Calculated properties

hydroxylated α-quartz SiO2(10-10) with 7.6 vicinal silanols nm⁻², etch step (*O)3SiF + H2O(g) → (*O)2SiF(OH) + *OH (H2O breaking the Si-O back bond), 1.31 nm² slab model by RPBE//r2SCAN+rVV10 (remark: r2SCAN+rVV10 missed its lab check on barriers) => intrinsic activation barrier (referenced to the adsorbed reactants) 1.78 eV, transition state energy ETS referenced to the free reactants 1.42 eV, reverse barrier 1.37 eV
Ge(111) with one H on each top Ge atom, etch step (*Ge)3GeBr + HF(g) → (*Ge)2GeBrF + *GeH (HF breaking the Ge-Ge back bond), A = 1.25 nm² per surface cell by RPBE//r2SCAN+rVV10 (remark: r2SCAN+rVV10 missed its lab check on barriers) => ΔE‡ relative to the adsorbed state 2.41 eV, apparent activation barrier relative to the separated reactants 2.31 eV, reverse barrier 1.29 eV